crystal	symmetry	case	theory	remark	formation energy E_f [eV]
monoclinic CsSc₃Cu₂Te₆	C2/m, #12	neutral Sc vacancy (7-fold site), 36-atom supercell, elemental reference states	DFT-PBEsol	doubtful	4.13
tetragonal Ga₂Al₃P₅	I-4m2, #119	neutral O at an interstitial site, 50-atom supercell, elemental reference states	MS0	doubtful: it includes the strain energy of another functional's geometry	-2.08
tetragonal PtPd₄Ni₄	I4/mmm, #139	neutral Ni vacancy, 27-atom supercell, elemental reference states	DFT-r2SCAN	-	1.16
trigonal RbMnVBr₆	P312, #149	neutral vanadium interstitial, 27-atom supercell, elemental reference states	SevenNet-0 (machine-learned potential)	-	-0.63
triclinic Ag₇Al	P-1, #2	neutral N at an interstitial site, 24-atom simulation cell, Ag-rich chemical potentials	mBEEF	doubtful: it includes the strain energy of another functional's geometry	1.93
trigonal W₂MoS₅Te	P3m1, #156	neutral Mo vacancy, 36-atom supercell, elemental reference states	r2SCAN+D3(BJ)	-	6.99
hexagonal Ti₃Rh₂In₃	P-62m, #189	neutral Rh-on-Ti antisite, 24-atom supercell, elemental reference states	DFT-r2SCAN	-	1.07
YPt3P	I4mm	neutral Pt vacancy (12-fold site), 25-atom cell, from the pure elements	DFT-PBEsol	-	1.97